Computed values

PET-OMat-S (machine-learned potential) predicts that Pd3Rh2 (R-3m, No. 166) has a formation energy of 0.02 eV per atom.

r2SCAN+D3(BJ) gives FeTaTe2 (P3m1, No. 156) a formation energy of -0.21 eV per atom.

PET-OMat-S (machine-learned potential) predicts that Zn8Pt (I4/mmm, No. 139) has a formation energy of -0.14 eV per atom.

DFT-LDA predicts that SnGaMn (I4/mmm, No. 139) (remark: doubtful: it includes the strain energy of another functional's geometry) has a formation energy of -0.01 eV per atom.

r²SCAN predicts that Li2AgNaRb4Te4 (I-42m, No. 121) has a formation energy of -1.11 eV per atom.

HSE predicts that Nb3B2 (P4/mbm, No. 127) (remark: doubtful: it includes the strain energy of another functional's geometry) has a formation energy of -0.79 eV per atom.

HSE predicts that InFeHf2 (P4/mmm, No. 123) (remark: doubtful: it includes the strain energy of another functional's geometry) has a formation energy of 0.04 eV per atom.

WC gives MgSrBaH6 (P3m1, No. 156) (remark: doubtful: it includes the strain energy of another functional's geometry) a formation energy of -0.59 eV per atom.